Calculated properties

MoRu3Al2 in Cmmm was studied in r2SCAN+rVV10, where its electronic DOS in a window of about ±0.4 eV centered on the Fermi energy equals 0.338 states/eV per atom.